Relaxed structures from a DFT study of these cases:
- MoO2Cl2 adsorbed on a full inhibitor layer of butylsilane (bound by SiH3(nBu) → SiC4H11* + ½ H2; 5.6 per nm²) on bare TiN(100)
- the reaction [C4H10Si]H* + MoO2Cl2 → [C4H10Si]MoO2Cl* + HCl at a full inhibitor layer of butylsilane (bound by SiH3(nBu) → SiC4H11* + ½ H2; 5.6 per nm²) on bare TiN(100)
- the reaction MoO2Cl2 → MoO2Cl2* (between the inhibitors) at a full inhibitor layer of butylsilane (bound by SiH3(nBu) → SiC4H11* + ½ H2; 5.6 per nm²) on bare TiN(100)
- MoO2Cl2 adsorbed on a full inhibitor layer of butylsilane (bound by SiH3(nBu) → SiC4H11* + ½ H2; 5.6 per nm²), less one molecule per cell, on bare TiN(100)
- the reaction [C4H10Si]H* + MoO2Cl2 → [C4H10Si]MoO2Cl* + HCl at a full inhibitor layer of butylsilane (bound by SiH3(nBu) → SiC4H11* + ½ H2; 5.6 per nm²), less one molecule per cell, on bare TiN(100)
- the reaction MoO2Cl2 → MoO2Cl2* (between the inhibitors) at a full inhibitor layer of butylsilane (bound by SiH3(nBu) → SiC4H11* + ½ H2; 5.6 per nm²), less one molecule per cell, on bare TiN(100)

They can include metastable forms and reference structures, such as a clean host or a free molecule. Learned potentials proposed many of the starting structures, and made any amorphous part.

A slab (C36Cl2H99MoN80O2Si9Ti80), relaxed in r2SCAN+rVV10 with the first 80 atoms held:
309
Lattice="13.3585 0 0 0 13.3585 0 0 0 30" pbc="T T F"
N 0 0 6
N 6.679 0 6
Ti 4.676 0.668 6
Ti 11.355 0.668 6
N 2.672 1.336 6
N 9.351 1.336 6
Ti 0.668 2.004 6
Ti 7.347 2.004 6
N 5.343 2.672 6
N 12.023 2.672 6
Ti 3.34 3.34 6
Ti 10.019 3.34 6
N 1.336 4.008 6
N 8.015 4.008 6
Ti 6.011 4.676 6
Ti 12.691 4.676 6
N 4.008 5.343 6
N 10.687 5.343 6
Ti 2.004 6.011 6
Ti 8.683 6.011 6
N 0 6.679 6
N 6.679 6.679 6
Ti 4.676 7.347 6
Ti 11.355 7.347 6
N 2.672 8.015 6
N 9.351 8.015 6
Ti 0.668 8.683 6
Ti 7.347 8.683 6
N 5.343 9.351 6
N 12.023 9.351 6
Ti 3.34 10.019 6
Ti 10.019 10.019 6
N 1.336 10.687 6
N 8.015 10.687 6
Ti 6.011 11.355 6
Ti 12.691 11.355 6
N 4.008 12.023 6
N 10.687 12.023 6
Ti 2.004 12.691 6
Ti 8.683 12.691 6
Ti 0 0 8.112
Ti 6.679 0 8.112
N 4.676 0.668 8.112
N 11.355 0.668 8.112
Ti 2.672 1.336 8.112
Ti 9.351 1.336 8.112
N 0.668 2.004 8.112
N 7.347 2.004 8.112
Ti 5.343 2.672 8.112
Ti 12.023 2.672 8.112
N 3.34 3.34 8.112
N 10.019 3.34 8.112
Ti 1.336 4.008 8.112
Ti 8.015 4.008 8.112
N 6.011 4.676 8.112
N 12.691 4.676 8.112
Ti 4.008 5.343 8.112
Ti 10.687 5.343 8.112
N 2.004 6.011 8.112
N 8.683 6.011 8.112
Ti 0 6.679 8.112
Ti 6.679 6.679 8.112
N 4.676 7.347 8.112
N 11.355 7.347 8.112
Ti 2.672 8.015 8.112
Ti 9.351 8.015 8.112
N 0.668 8.683 8.112
N 7.347 8.683 8.112
Ti 5.343 9.351 8.112
Ti 12.023 9.351 8.112
N 3.34 10.019 8.112
N 10.019 10.019 8.112
Ti 1.336 10.687 8.112
Ti 8.015 10.687 8.112
N 6.011 11.355 8.112
N 12.691 11.355 8.112
Ti 4.008 12.023 8.112
Ti 10.687 12.023 8.112
N 2.004 12.691 8.112
N 8.683 12.691 8.112
Ti 4.678 0.662 10.227
Ti 11.349 0.675 10.24
N 2.667 1.34 10.238
Ti 0.656 2.025 10.239
Ti 7.349 2.004 10.235
N 5.346 2.664 10.246
N 12.015 2.681 10.244
Ti 3.343 3.335 10.237
Ti 10.016 3.347 10.237
N 8.017 4.009 10.243
Ti 6.013 4.673 10.231
Ti 12.691 4.689 10.247
N 4.007 5.347 10.239
Ti 8.683 6.015 10.235
N 6.689 6.674 10.248
Ti 11.371 7.343 10.245
Ti 4.7 7.351 10.225
N 2.671 8.022 10.25
Ti 0.646 8.703 10.244
Ti 7.332 8.689 10.205
N 5.342 9.348 10.23
Ti 3.353 10.031 10.211
Ti 10.035 10.028 10.229
N 1.334 10.697 10.245
N 8.022 10.689 10.248
Ti 12.682 11.365 10.235
N 4.003 12.029 10.247
N 10.679 12.036 10.245
Ti 1.987 12.704 10.227
Ti 8.666 12.706 10.231
N 6.675 0.004 10.258
N 13.351 0.005 10.251
N 9.35 1.337 10.25
N 1.339 4.011 10.258
N 10.686 5.343 10.252
Ti 1.989 6.001 10.295
N 0.007 6.687 10.252
N 9.35 8.024 10.25
N 12.017 9.355 10.252
Ti 6.012 11.355 10.295
Ti 2.703 8.119 12.248
N 4.639 0.664 12.28
N 11.374 0.688 12.321
Ti 2.661 1.348 12.307
N 0.632 1.987 12.34
N 7.381 2.019 12.321
Ti 11.993 2.69 12.325
N 3.373 3.338 12.319
N 9.985 3.326 12.314
Ti 7.992 4.038 12.322
N 5.995 4.65 12.313
N 12.717 4.695 12.334
Ti 4.085 5.279 12.263
N 8.708 6.029 12.332
Ti 13.268 6.734 12.329
N 4.688 7.35 12.317
N 11.321 7.343 12.338
Ti 9.362 8.022 12.289
N 0.695 8.716 12.328
N 7.358 8.668 12.296
N 3.326 10.019 12.301
N 10.021 10.04 12.335
Ti 1.278 10.735 12.311
N 6.013 11.332 12.274
N 12.656 11.351 12.323
Ti 10.687 12.044 12.318
N 1.994 12.713 12.267
N 8.662 12.69 12.275
Ti 6.639 0.002 12.433
Ti 13.348 0.025 12.408
Ti 9.342 1.357 12.396
Ti 5.36 2.644 12.393
Ti 1.297 3.922 12.386
Ti 10.668 5.341 12.391
Ti 6.7 6.69 12.377
Ti 12.018 9.373 12.405
Ti 8.046 10.713 12.402
Ti 4.001 12.01 12.405
Ti 5.381 9.341 12.503
N 2.002 6.032 12.595
H 2.482 1.492 14.282
H 11.811 2.913 14.274
H 7.766 4.247 14.28
H 3.771 5.335 14.31
Si 2.46 6.123 14.3
H 13.176 6.994 14.296
O 5.475 9.533 14.319
H 1.098 10.965 14.313
H 10.462 12.282 14.283
H 6.404 0.141 14.366
H 9.178 8.403 14.405
O 7.97 10.638 14.369
Mo 5.991 11.387 14.376
H 3.875 8.205 14.505
Si 11.039 4.195 14.75
Si 9.757 0.242 14.775
Si 5.768 1.613 14.814
Si 1.716 2.769 14.772
Si 7.01 5.535 14.758
Si 12.364 8.26 14.808
Cl 3.731 11.956 14.753
Si 0.302 12.229 14.828
C 2.989 7.782 14.98
H 2.211 8.548 14.979
H 0.514 2.068 15.329
H 9.848 3.477 15.307
H 5.791 4.84 15.299
H 1.53 5.535 15.273
Si 8.506 9.41 15.332
H 12.465 11.46 15.309
H 11.215 7.464 15.353
H 8.587 12.934 15.418
H 4.585 1.011 15.484
H 11.726 1.314 15.891
H 7.753 2.664 15.915
H 12.924 5.319 15.908
H 7.364 8.696 15.926
H 3.633 3.832 15.979
H 8.863 6.625 16.021
H 0.876 9.381 16.001
H 10.552 10.508 16.097
H 2.106 13.337 16.127
C 10.897 0.683 16.231
C 6.944 2 16.237
C 12.136 4.633 16.236
C 2.797 3.189 16.282
C 8.067 5.918 16.286
C 0.122 8.649 16.307
H 4.17 6.686 16.447
C 3.406 7.477 16.442
C 1.318 12.631 16.398
H 7.404 1.049 16.527
H 12.643 3.708 16.538
H 0.66 7.717 16.516
H 3.26 2.245 16.591
H 8.584 4.989 16.554
C 9.755 9.939 16.594
H 11.345 13.094 16.554
H 4.887 9.014 16.661
Cl 6.217 11.616 16.723
H 1.837 11.703 16.672
H 10.219 9.01 16.948
H 2.553 7.079 17.004
H 3.265 9.543 17.021
H 9.716 2.267 17.125
H 5.695 3.508 17.182
H 1.552 4.716 17.212
H 10.91 6.159 17.165
H 6.702 7.313 17.246
C 3.961 8.706 17.152
H 0.123 0.766 17.396
C 10.193 1.33 17.429
C 11.413 5.227 17.445
H 8.775 11.669 17.429
C 6.215 2.582 17.453
C 2.084 3.801 17.49
C 7.293 6.427 17.504
H 12.407 10.122 17.464
C 12.868 9.143 17.615
C 0.608 13.174 17.631
H 9.381 0.676 17.768
H 5.439 1.879 17.777
H 1.312 3.107 17.849
H 10.621 4.544 17.776
H 6.572 5.665 17.824
C 9.182 10.719 17.783
H 12.07 8.468 17.945
H 13.169 12.492 17.953
H 11.955 2.246 18.245
H 3.84 4.777 18.24
H 8.327 10.175 18.201
H 7.928 3.568 18.291
H 13.159 6.169 18.258
H 8.988 7.469 18.303
H 2.409 0.668 18.428
H 1.39 9.871 18.351
H 11.021 11.576 18.492
C 11.135 1.607 18.596
C 7.158 2.859 18.618
C 3.052 4.117 18.625
C 12.362 5.5 18.607
C 4.2 8.448 18.632
C 8.229 6.763 18.662
C 0.565 9.245 18.713
C 1.593 0.025 18.781
H 4.85 7.583 18.778
H 11.602 0.668 18.909
H 7.687 1.935 18.869
H 3.558 3.194 18.93
H 12.859 4.565 18.889
H 8.777 5.857 18.945
H 0.994 8.249 18.88
C 10.186 10.99 18.893
H 2.057 12.423 19.034
H 4.675 9.308 19.107
H 3.263 8.247 19.157
H 10.616 10.045 19.242
H 9.994 3.207 19.526
H 5.921 4.325 19.639
H 1.917 5.715 19.554
H 11.184 7.047 19.578
H 7.045 8.296 19.637
H 9.104 12.671 19.729
H 0.527 1.617 19.801
C 10.466 2.259 19.798
C 2.389 4.768 19.83
C 11.683 6.106 19.827
C 6.457 3.397 19.856
C 7.533 7.349 19.881
H 13.011 10.817 19.895
C 0.959 0.638 20.023
C 0.044 9.806 20.028
C 9.553 11.732 20.062
H 9.689 1.616 20.218
H 5.726 2.679 20.236
H 10.925 5.432 20.232
H 1.613 4.123 20.251
H 6.766 6.671 20.264
H 0.155 0.007 20.411
H 12.596 9.189 20.431
H 8.761 11.134 20.52
H 11.192 2.462 20.589
H 3.115 4.975 20.619
H 12.405 6.311 20.621
H 7.17 3.603 20.658
H 8.244 7.537 20.688
H 1.693 0.77 20.82
H 0.836 9.851 20.778
H 10.287 11.967 20.836

A slab (C36H99N80Si9Ti80), relaxed in r2SCAN+rVV10 with the first 80 atoms held:
304
Lattice="13.3585 0 0 0 13.3585 0 0 0 27.5" pbc="T T F"
N 0 0 6
N 6.679 0 6
Ti 4.676 0.668 6
Ti 11.355 0.668 6
N 2.672 1.336 6
N 9.351 1.336 6
Ti 0.668 2.004 6
Ti 7.347 2.004 6
N 5.343 2.672 6
N 12.023 2.672 6
Ti 3.34 3.34 6
Ti 10.019 3.34 6
N 1.336 4.008 6
N 8.015 4.008 6
Ti 6.011 4.676 6
Ti 12.691 4.676 6
N 4.008 5.343 6
N 10.687 5.343 6
Ti 2.004 6.011 6
Ti 8.683 6.011 6
N 0 6.679 6
N 6.679 6.679 6
Ti 4.676 7.347 6
Ti 11.355 7.347 6
N 2.672 8.015 6
N 9.351 8.015 6
Ti 0.668 8.683 6
Ti 7.347 8.683 6
N 5.343 9.351 6
N 12.023 9.351 6
Ti 3.34 10.019 6
Ti 10.019 10.019 6
N 1.336 10.687 6
N 8.015 10.687 6
Ti 6.011 11.355 6
Ti 12.691 11.355 6
N 4.008 12.023 6
N 10.687 12.023 6
Ti 2.004 12.691 6
Ti 8.683 12.691 6
Ti 0 0 8.112
Ti 6.679 0 8.112
N 4.676 0.668 8.112
N 11.355 0.668 8.112
Ti 2.672 1.336 8.112
Ti 9.351 1.336 8.112
N 0.668 2.004 8.112
N 7.347 2.004 8.112
Ti 5.343 2.672 8.112
Ti 12.023 2.672 8.112
N 3.34 3.34 8.112
N 10.019 3.34 8.112
Ti 1.336 4.008 8.112
Ti 8.015 4.008 8.112
N 6.011 4.676 8.112
N 12.691 4.676 8.112
Ti 4.008 5.343 8.112
Ti 10.687 5.343 8.112
N 2.004 6.011 8.112
N 8.683 6.011 8.112
Ti 0 6.679 8.112
Ti 6.679 6.679 8.112
N 4.676 7.347 8.112
N 11.355 7.347 8.112
Ti 2.672 8.015 8.112
Ti 9.351 8.015 8.112
N 0.668 8.683 8.112
N 7.347 8.683 8.112
Ti 5.343 9.351 8.112
Ti 12.023 9.351 8.112
N 3.34 10.019 8.112
N 10.019 10.019 8.112
Ti 1.336 10.687 8.112
Ti 8.015 10.687 8.112
N 6.011 11.355 8.112
N 12.691 11.355 8.112
Ti 4.008 12.023 8.112
Ti 10.687 12.023 8.112
N 2.004 12.691 8.112
N 8.683 12.691 8.112
N 6.681 0.01 10.245
N 13.354 0.005 10.249
Ti 4.668 0.692 10.235
Ti 11.347 0.667 10.235
N 2.665 1.339 10.246
N 9.348 1.342 10.241
Ti 0.673 2.035 10.237
Ti 7.346 2.006 10.243
N 5.348 2.674 10.249
N 12.019 2.682 10.245
Ti 10.017 3.358 10.239
N 8.014 4.013 10.247
Ti 6.01 4.676 10.235
Ti 12.689 4.688 10.236
N 4.005 5.346 10.244
N 10.689 5.349 10.25
Ti 1.998 6.016 10.243
Ti 8.684 6.017 10.241
N 6.681 6.674 10.241
N 13.352 6.684 10.247
Ti 4.676 7.338 10.222
Ti 11.346 7.36 10.243
N 2.674 8.005 10.245
N 9.352 8.025 10.247
Ti 0.67 8.682 10.234
Ti 7.359 8.682 10.222
N 5.344 9.354 10.247
Ti 3.319 10.003 10.229
Ti 10.015 10.038 10.239
N 1.328 10.689 10.218
N 8.017 10.685 10.247
Ti 12.676 11.335 10.231
Ti 6.026 11.374 10.236
N 4.01 12.024 10.245
N 10.683 12.033 10.248
Ti 8.689 12.681 10.23
Ti 3.339 3.338 10.25
N 1.337 4.016 10.256
N 12.019 9.345 10.251
Ti 2.004 12.697 10.272
Ti 13.273 0.043 12.238
Ti 5.345 9.344 12.24
Ti 1.294 10.583 12.246
Ti 4.098 11.996 12.242
Ti 6.686 0.029 12.324
N 4.648 0.652 12.315
N 11.375 0.702 12.32
Ti 9.368 1.325 12.312
Ti 2.685 1.441 12.32
N 0.639 1.993 12.322
N 7.381 2.021 12.318
Ti 12.006 2.716 12.318
N 9.994 3.333 12.31
N 3.374 3.361 12.343
Ti 8.011 4.025 12.32
N 5.99 4.659 12.31
N 12.715 4.696 12.324
Ti 3.993 5.347 12.321
N 1.978 6.001 12.324
N 8.71 6.03 12.322
Ti 13.352 6.717 12.328
N 11.319 7.339 12.32
N 4.71 7.364 12.316
Ti 9.329 8.039 12.32
N 0.691 8.678 12.326
N 7.314 8.667 12.286
N 10.043 10.037 12.339
N 8.649 12.689 12.314
Ti 5.371 2.673 12.402
Ti 1.32 4.026 12.408
Ti 10.687 5.357 12.399
Ti 6.673 6.683 12.375
Ti 2.698 8.011 12.382
Ti 11.996 9.366 12.395
N 3.345 10.021 12.374
Ti 7.994 10.713 12.375
N 6.006 11.355 12.393
N 12.68 11.368 12.372
Ti 10.681 12.013 12.397
N 1.999 12.682 12.582
H 1.218 10.827 14.235
H 6.577 0.24 14.324
H 9.461 1.093 14.285
H 2.517 1.57 14.289
H 11.875 2.939 14.32
H 7.85 4.284 14.309
H 3.843 5.617 14.274
H 13.117 6.943 14.301
H 8.984 8.237 14.261
Si 1.858 12.227 14.269
Si 7.068 5.573 14.729
Si 3.12 6.922 14.747
Si 8.25 9.543 14.718
Si 10.122 13.097 14.732
Si 5.888 1.594 14.762
Si 1.829 2.916 14.788
Si 11.071 4.216 14.761
Si 12.349 8.235 14.763
H 4.302 12.446 14.806
H 0.827 13.05 14.959
H 6.943 8.919 15.137
H 3.634 10.84 15.143
C 3.432 11.917 15.22
H 9.898 3.487 15.343
H 5.888 4.881 15.337
H 11.12 7.541 15.263
H 12.216 0.872 15.437
H 1.956 6.234 15.399
H 4.75 0.945 15.48
H 0.704 2.217 15.5
H 8.952 12.593 15.521
H 8.035 2.397 15.688
H 3.88 3.967 15.743
H 9.111 6.476 15.799
H 5.059 8.106 15.806
C 11.387 0.398 15.976
H 13.077 5.087 15.969
C 7.063 2.151 16.13
C 3.086 3.332 16.152
C 8.105 6.235 16.167
C 4.292 7.409 16.165
H 0.564 9.562 16.233
H 10.004 10.516 16.228
C 12.054 4.821 16.264
C -0.001 8.627 16.337
C 9.19 9.794 16.349
H 3.572 2.391 16.434
H 7.652 7.203 16.421
H 0.749 7.831 16.418
H 12.407 11.881 16.361
H 6.664 3.101 16.505
H 11.58 5.771 16.545
H 4.832 6.501 16.461
H 10.918 1.205 16.551
H 9.665 8.831 16.573
C 3.298 12.318 16.696
H 3.139 0.043 16.766
H 7.591 0.207 16.916
C 11.928 12.693 16.929
H 5.414 12.335 17.025
H 3.106 8.944 17.147
H 2.404 11.851 17.129
H 8.748 4.462 17.224
H 1.992 4.909 17.161
C 7.251 1.178 17.292
H 12.696 3.015 17.266
H 0.401 0.36 17.402
C 2.501 3.97 17.41
C 8.195 5.384 17.431
C 3.59 7.988 17.393
H 7.856 11.178 17.36
C 12.061 3.884 17.473
C 8.284 10.179 17.517
H 4.634 10.834 17.481
C 4.522 11.924 17.51
H 11.098 12.224 17.472
H 11.053 3.484 17.642
H 11.759 7.863 17.585
C 12.521 8.652 17.621
H 7.43 9.49 17.551
H 7.191 5.07 17.747
H 2.777 7.321 17.706
H 11.965 9.594 17.694
H 6.289 0.998 17.786
H 9.184 1.956 17.808
H 1.735 3.31 17.838
C 12.919 13.26 17.94
H 4.322 4.921 18.031
H 9.847 6.489 18.246
C 8.253 1.69 18.323
H 5.362 8.846 18.265
H 0.559 11.388 18.389
H 12.433 0.717 18.488
C 3.571 4.248 18.462
H 0.147 5.036 18.576
C 8.863 6.135 18.579
C 4.536 8.194 18.574
H 4.099 3.313 18.69
H 7.875 2.62 18.761
C 12.53 4.571 18.753
H 8.278 7.037 18.8
H 4.994 7.231 18.832
H 0.516 7.486 18.804
C 13.352 8.447 18.883
H 0.776 9.212 18.94
C 8.994 10.131 18.868
H 9.779 10.896 18.896
C 0.07 12.212 18.917
H 4.397 0.14 18.996
H 11.841 5.391 18.986
H 9.509 9.169 18.961
C 4.44 12.407 18.951
H 8.957 13.114 18.993
C 8.545 0.676 19.418
H 3.544 12.022 19.444
H 2.474 5.782 19.533
H 3.354 9.73 19.541
H 12.605 11.781 19.493
H 5.304 12.079 19.531
H 9.594 4.389 19.633
H 0.79 12.63 19.623
H 13.357 2.83 19.743
C 3.006 4.849 19.741
C 9.013 5.292 19.837
C 3.835 8.781 19.791
C 12.621 3.616 19.934
H 7.634 0.409 19.96
C 8.036 10.318 20.036
H 7.501 11.267 19.955
H 9.264 1.058 20.146
H 11.661 3.126 20.119
H 11.739 7.688 20.115
C 12.505 8.468 20.148
H 7.29 9.518 20.055
H 2.296 4.166 20.214
H 8.037 4.977 20.216
H 3.057 8.107 20.157
H 11.991 9.426 20.261
H 3.792 5.071 20.466
H 9.519 5.84 20.636
H 4.532 8.968 20.61
H 12.913 4.133 20.85
H 13.11 8.303 21.042
H 8.558 10.312 20.995

A slab (C36ClH98MoN80O2Si9Ti80), relaxed in r2SCAN+rVV10 with the first 80 atoms held:
307
Lattice="13.3585 0 0 0 13.3585 0 0 0 30" pbc="T T F"
N 0 0 6
N 6.679 0 6
Ti 4.676 0.668 6
Ti 11.355 0.668 6
N 2.672 1.336 6
N 9.351 1.336 6
Ti 0.668 2.004 6
Ti 7.347 2.004 6
N 5.343 2.672 6
N 12.023 2.672 6
Ti 3.34 3.34 6
Ti 10.019 3.34 6
N 1.336 4.008 6
N 8.015 4.008 6
Ti 6.011 4.676 6
Ti 12.691 4.676 6
N 4.008 5.343 6
N 10.687 5.343 6
Ti 2.004 6.011 6
Ti 8.683 6.011 6
N 0 6.679 6
N 6.679 6.679 6
Ti 4.676 7.347 6
Ti 11.355 7.347 6
N 2.672 8.015 6
N 9.351 8.015 6
Ti 0.668 8.683 6
Ti 7.347 8.683 6
N 5.343 9.351 6
N 12.023 9.351 6
Ti 3.34 10.019 6
Ti 10.019 10.019 6
N 1.336 10.687 6
N 8.015 10.687 6
Ti 6.011 11.355 6
Ti 12.691 11.355 6
N 4.008 12.023 6
N 10.687 12.023 6
Ti 2.004 12.691 6
Ti 8.683 12.691 6
Ti 0 0 8.112
Ti 6.679 0 8.112
N 4.676 0.668 8.112
N 11.355 0.668 8.112
Ti 2.672 1.336 8.112
Ti 9.351 1.336 8.112
N 0.668 2.004 8.112
N 7.347 2.004 8.112
Ti 5.343 2.672 8.112
Ti 12.023 2.672 8.112
N 3.34 3.34 8.112
N 10.019 3.34 8.112
Ti 1.336 4.008 8.112
Ti 8.015 4.008 8.112
N 6.011 4.676 8.112
N 12.691 4.676 8.112
Ti 4.008 5.343 8.112
Ti 10.687 5.343 8.112
N 2.004 6.011 8.112
N 8.683 6.011 8.112
Ti 0 6.679 8.112
Ti 6.679 6.679 8.112
N 4.676 7.347 8.112
N 11.355 7.347 8.112
Ti 2.672 8.015 8.112
Ti 9.351 8.015 8.112
N 0.668 8.683 8.112
N 7.347 8.683 8.112
Ti 5.343 9.351 8.112
Ti 12.023 9.351 8.112
N 3.34 10.019 8.112
N 10.019 10.019 8.112
Ti 1.336 10.687 8.112
Ti 8.015 10.687 8.112
N 6.011 11.355 8.112
N 12.691 11.355 8.112
Ti 4.008 12.023 8.112
Ti 10.687 12.023 8.112
N 2.004 12.691 8.112
N 8.683 12.691 8.112
N 6.678 0.013 10.244
Ti 4.666 0.695 10.231
Ti 11.368 0.662 10.22
N 9.349 1.348 10.244
Ti 7.329 2.014 10.235
N 5.34 2.676 10.246
N 12.016 2.68 10.244
Ti 10.019 3.369 10.241
N 1.337 4.008 10.249
N 8.013 4.014 10.24
Ti 6.009 4.674 10.233
Ti 12.691 4.677 10.229
N 4.008 5.34 10.242
N 10.687 5.35 10.247
Ti 2.007 6.012 10.225
Ti 8.679 6.013 10.235
N 6.685 6.673 10.24
N 13.354 6.681 10.246
Ti 4.686 7.33 10.213
Ti 11.338 7.344 10.231
N 2.679 7.999 10.225
N 9.354 8.024 10.249
Ti 0.676 8.687 10.219
Ti 7.371 8.682 10.214
N 5.35 9.354 10.238
Ti 3.322 9.998 10.206
Ti 10.013 10.049 10.225
N 1.338 10.689 10.235
N 8.015 10.688 10.24
Ti 6.033 11.378 10.232
Ti 8.676 12.689 10.221
N 13.357 0.004 10.293
N 2.663 1.334 10.27
Ti 0.669 2.015 10.256
Ti 3.336 3.334 10.255
N 12.017 9.349 10.257
Ti 12.694 11.365 10.312
N 4.004 12.028 10.25
N 10.682 12.032 10.264
Ti 1.98 12.698 10.286
Ti 5.353 9.343 12.226
Ti 4.082 12.019 12.232
Ti 6.662 0.031 12.32
N 4.647 0.661 12.317
N 11.31 0.716 12.285
Ti 9.332 1.343 12.272
N 0.648 2.032 12.303
N 7.369 2.026 12.317
Ti 11.995 2.745 12.313
N 9.987 3.344 12.314
N 3.369 3.358 12.34
Ti 8.011 4.033 12.315
N 5.988 4.664 12.307
N 12.715 4.696 12.324
Ti 4.003 5.351 12.313
N 1.981 5.997 12.313
N 8.709 6.033 12.325
Ti 0.002 6.703 12.277
N 4.72 7.358 12.307
Ti 2.711 7.98 12.334
Ti 9.319 8.023 12.308
N 0.679 8.654 12.334
N 7.33 8.663 12.274
N 3.413 9.98 12.277
N 10.021 10.036 12.288
Ti 1.38 10.52 12.322
N 12.71 11.33 12.293
N 8.651 12.705 12.337
Ti 2.679 1.423 12.359
Ti 5.367 2.679 12.394
Ti 1.329 4.047 12.404
Ti 10.684 5.364 12.392
Ti 6.678 6.681 12.377
N 11.341 7.356 12.375
Ti 11.952 9.301 12.366
Ti 7.98 10.718 12.36
N 6.002 11.359 12.388
Ti 13.231 0.056 12.481
Ti 10.663 12.04 12.472
N 2.047 12.67 12.662
H 2.131 10.503 14.028
H 6.46 0.254 14.3
H 11.828 2.978 14.283
H 7.815 4.241 14.277
H 3.872 5.687 14.293
H 9.017 8.324 14.35
Mo 12.536 11.625 14.266
Si 1.605 11.971 14.312
H 9.409 1.126 14.384
H 2.49 1.734 14.365
O 12.07 9.527 14.379
H 13.225 7.242 14.539
O 10.502 12.127 14.521
Si 7.061 5.538 14.736
Si 3.092 6.973 14.693
Si 8.083 9.527 14.709
Si 5.814 1.614 14.78
Si 1.898 3.127 14.828
Si 11.058 4.246 14.781
Cl 12.889 0.548 14.912
H 6.812 8.764 14.975
H 5.864 4.847 15.314
Si 12.298 8.177 15.286
H 3.763 12.595 15.322
Si 9.592 13.26 15.276
H 4.634 0.983 15.445
H 9.891 3.498 15.363
H 1.923 6.309 15.357
H 11.011 7.457 15.433
H 8.238 12.699 15.444
H 0.784 2.585 15.655
H 4.834 8.436 15.723
C 2.795 12.273 15.729
H 3.901 4.291 15.84
H 7.895 2.486 15.881
H 8.974 6.591 15.959
H 12.88 5.416 16.069
C 4.12 7.699 16.107
H 2.96 11.258 16.119
C 7.002 1.954 16.233
C 3.122 3.617 16.204
C 12.137 4.643 16.303
C 8.126 5.962 16.252
H 9.469 10.713 16.42
H 2.232 0.85 16.523
H 3.637 2.704 16.524
H 12.722 3.738 16.501
C 8.63 10.01 16.463
H 7.335 0.962 16.565
H 10.892 1.456 16.602
H 8.552 5.015 16.605
H 4.714 6.919 16.591
H 2.5 9.043 16.599
H 6.931 11.366 16.616
C 10.338 0.548 16.866
H 0.34 9.4 16.9
C 2.401 13.19 16.885
C 12.976 8.579 16.975
H 8.997 9.124 16.993
H 11.949 12.435 17.027
H 1.783 5.078 17.097
H 6.962 7.593 17.073
C 3.178 8.35 17.119
H 6.077 3.681 17.163
C 7.451 10.616 17.231
H 0.186 7.712 17.332
H 1.443 12.862 17.31
C 6.414 2.678 17.444
C 2.408 4.233 17.412
H 10.809 5.942 17.43
C 7.35 6.62 17.394
H 6.711 9.83 17.423
H 4.421 0.143 17.504
H 9.509 0.887 17.499
C 11.362 5.006 17.569
H 6.468 6.012 17.637
H 2.531 7.581 17.555
H 11.359 9.846 17.665
C 11.245 12.977 17.679
H 5.521 2.147 17.796
H 1.713 3.498 17.839
H 10.599 4.24 17.761
H 4.475 9.916 17.809
H 11.101 8.144 17.957
C 11.869 8.926 17.976
C 3.475 13.198 17.967
H 4.048 5.456 18.07
H 12.736 1.073 18.194
C 3.877 9.105 18.241
H 10.651 12.204 18.177
H 8.3 3.318 18.257
H 8.553 12.077 18.349
H 3.631 12.176 18.329
H 9.067 7.391 18.435
C 3.367 4.71 18.498
C 7.405 2.784 18.6
H 13.019 5.893 18.615
C 7.852 11.261 18.554
C 12.052 0.394 18.718
C 8.172 6.8 18.665
H 4.587 8.434 18.74
H 3.002 1.786 18.792
H 4.002 3.875 18.813
C 12.259 5.123 18.796
H 2.177 10.342 18.77
H 6.141 12.572 18.769
H 7.74 1.777 18.879
H 12.813 4.186 18.922
H 8.537 5.822 18.999
C 3.151 0.759 19.134
H 0.178 12.222 19.131
H 8.402 10.528 19.156
H 11.365 1.031 19.286
C 2.891 9.669 19.255
C 6.667 11.803 19.341
H 2.034 6.154 19.42
C 12.358 9.089 19.41
H 13.12 9.874 19.448
H 7.062 8.474 19.481
H 2.235 0.443 19.639
H 6.46 4.482 19.561
H 5.946 11.011 19.564
C 2.652 5.298 19.706
H 12.855 8.164 19.726
H 2.315 8.869 19.726
C 12.825 12.854 19.67
C 6.817 3.482 19.819
C 7.388 7.475 19.782
H 3.955 0.765 19.873
H 10.942 6.387 19.966
H 6.492 6.899 20.034
H 3.391 10.233 20.045
C 11.487 5.446 20.067
H 10.719 10.346 20.066
H 5.966 2.923 20.215
H 1.991 4.559 20.168
H 12.151 12.194 20.22
H 10.753 4.666 20.286
H 6.98 12.246 20.288
H 0.03 0.077 20.401
H 10.463 8.632 20.363
C 11.219 9.421 20.364
H 3.359 5.637 20.467
H 7.552 3.586 20.621
H 7.983 7.577 20.692
H 12.15 5.535 20.931
H 11.571 9.545 21.39
